Computed values

crystal & system & theory & remark & initial-state part of the Hf 4f shift (relative to the mean line inside the amorphous HfO2 without the defect) [eV] & final-state (screening) part of the Hf 4f shift (relative to the mean line inside the amorphous HfO2 without the defect) [eV] \\
\hline
a-HfO$_{2}$/a-InGaZn$_{4}$O$_{7}$ stack & Hf atom (bonded to 5 O at 1.96 to 2.32 Å and 1 N at 2.31 Å; bonded to the added N; 0.5 Å into the amorphous HfO2 from the interface) at an O vacancy with added N (charge +2; spin moment 1 μB; 0.6 Å into the amorphous HfO2 from the interface) in a stack & PBEsol ΔSCF on HSE06 geometries & atoms' shifts narrowly missed their lab check; one small model of the interface; includes a wider rearrangement of the stack; the frozen core made Hf's shifts 21% too large in test molecules & -0.11 & -0.03 \\